Calculations on Ba3 Cl2 In2 O5 (I4/mmm) with r²SCAN+rVV10 yield a net spin moment of 0.00 Bohr magnetons per atom.
With r²SCAN, we obtain for K7 Na1 (Fm-3m) a net spin moment of 0.00 Bohr magnetons per atom.
With r²SCAN, we obtain for dhcp La (P63/mmc) a net spin moment of 0.00 Bohr magnetons per atom.
With PBEsol, we obtain for TaNbRe2 (Fm-3m) a net spin moment of 0.00 Bohr magnetons per atom.
Calculations on K1 N3 Zr2 (I4/mmm) with PBEsol yield a net spin moment of 0.00 Bohr magnetons per atom.
Calculations on Ca2 O3 Y1 (I4/mmm) with r²SCAN+rVV10 yield a net spin moment of 0.00 Bohr magnetons per atom.
With B3LYP, we obtain for Cu16 O24 Os1 Si7 (Pm) a net spin moment of 0.00 Bohr magnetons per atom.
With r²SCAN, we obtain for PtGa3 (Cmcm) a net spin moment of 0.00 Bohr magnetons per atom.
Calculations on Ag1 Ca2 N1 (R-3m) with r²SCAN yield a net spin moment of 0.00 Bohr magnetons per atom.
With r²SCAN+rVV10, we obtain for Al1 H3 O6 W1 (P6₃) a net spin moment of 0.00 Bohr magnetons per atom.
Calculations on N4 Si2 W1 (P6₃/mmc) with r²SCAN yield a net spin moment of 0.00 Bohr magnetons per atom.
With HSEsol, we obtain for AgIn26As26I (F-43m) a net spin moment of 0.00 Bohr magnetons per atom.